{"formula": "tetragonal ordered CaPt₂Sn₀.₅Ge₁.₅", "sg": "P-4m2", "xc": "r²SCAN", "Ge 4s orbital occupancy per atom": 1.5, "mean energy of the filled germanium 4s states measured from the Fermi level [eV]": -9.24, "Ge 4p orbital occupancy per atom": 3.0, "mean energy of the filled germanium 4p states measured from the Fermi level [eV]": -3.93}